We ran PET-MAD-S 1.6 (machine-learned potential) on Ti5SiN8 (R-3m) and found that its bulk elastic modulus is 235 GPa.
When Sb2SSeTe (R3m) is calculated with PET-MAD-S 1.6+D3(BJ) (machine-learned potential), the bulk elastic modulus is 30 GPa.
We ran r2SCAN meta-GGA on LaGe3 (Pm-3m) and found that its bulk elastic modulus is 72 GPa.
We ran PET-OMAD-S (machine-learned potential) on SnGeSi4N8 (Pm) and found that its bulk elastic modulus is 170 GPa.
We ran DFT (PBEsol) on YInAl2N4 (P2/m) and found that its bulk elastic modulus is 205 GPa.
When Cd3ZnTe4 (P-43m) is calculated with DFT-LDA, the bulk elastic modulus is 49 GPa.
When HfNbO4 (Cmmm) is calculated with SevenNet-0 (machine-learned potential), the bulk elastic modulus is 207 GPa.
We ran PET-OMAD-S+D3(BJ) (machine-learned potential) on HfSSe (P3m1) and found that its bulk elastic modulus is 45 GPa.
When BaPb3Al2Ta2O12 (I4mm) is calculated with DFT (PBEsol), the bulk elastic modulus is 184 GPa.
When MnFeCo3Ni3 (P-4m2) is calculated with MEAM (force field), the bulk elastic modulus is 195 GPa.
We ran EAM (force field) on Fe3Co2Pt (P-3m1) and found that its bulk elastic modulus is 229 GPa.
We ran MACE-MPA-0 (machine-learned potential) on IrNi3Si8 (P4/mmm) and found that its bulk elastic modulus is 169 GPa.
When Ga3P2As (Imm2) (on the lattice of In3P2As) is calculated with PET-OMat-S+D3(BJ) (machine-learned potential), the bulk elastic modulus is 20 GPa.
We ran SevenNet-0 (machine-learned potential) on LaYCo4P4 (C2/m) and found that its bulk elastic modulus is 119 GPa.
As measured, CdTe (F-43m) has a bulk modulus of 42.4 GPa (zincblende). We ran MACE-MPA-0 (machine-learned potential) on zinc-blende cadmium telluride (F-43m) and found that its bulk elastic modulus is 33 GPa.
When BBiO4 (I-4) is calculated with AM05, the bulk elastic modulus is 33 GPa.
When MgSnP2 (P3m1) is calculated with revPBE, the bulk elastic modulus is 48 GPa.
When ZrWS8 (P422) is calculated with PET-OMat-S (machine-learned potential), the bulk elastic modulus is 63 GPa.
Experimentally, GaAs (F-43m) has a bulk modulus of 75 GPa (cubic). When zinc-blende gallium arsenide is calculated with PBE+D3(BJ), the bulk elastic modulus is 69 GPa.
When C15 ScIr2 is calculated with PET-OMat-S (machine-learned potential), the bulk elastic modulus is 210 GPa.
When Ga8P5As3 (Pm) is calculated with GFN1-xTB (tight binding), the bulk elastic modulus is 64 GPa.
When ScInGaN3 (C2/m) is calculated with DFT (PBE), the bulk elastic modulus is 183 GPa.
When Ag3Bi (Pm-3m) is calculated with DFT (PBE), the bulk elastic modulus is 72 GPa.
In experiments on PbZr0.5Ti0.5O3 (alloy), the bulk modulus is 76 GPa (ceramic, sample possibly porous). We ran r2SCAN meta-GGA on PZT 50/50 (Cm) and found that its bulk elastic modulus is 117 GPa.
When In3BSb4 (Pm) is calculated with PET-OMat-S (machine-learned potential), the bulk elastic modulus is 44 GPa.
When GaB6As5Sb2 (R3m) is calculated with PET-MAD-S 1.6 (machine-learned potential), the bulk elastic modulus is 110 GPa.
When CsCl-type MgPd (Pm-3m) is calculated with DFT (PBE), the bulk elastic modulus is 94 GPa.
In experiments on Ru (hexagonal, P63/mmc), the bulk modulus is 321 GPa. We ran DFT (PBE) on fcc ruthenium and found that its bulk elastic modulus is 309 GPa.
We ran PET-OMat-S (machine-learned potential) on In2BiSbS4 (C2/m) and found that its bulk elastic modulus is 44 GPa.
When In2PAs (R3m) is calculated with PET-MAD-S 1.6 (machine-learned potential), the bulk elastic modulus is 60 GPa.
We ran MACE-MPA-0+D3(BJ) (machine-learned potential) on W2S3Te (Imm2) and found that its bulk elastic modulus is 58 GPa.
We ran DFT (PBEsol) on Li2TaNbO6 (R-3) and found that its bulk elastic modulus is 147 GPa.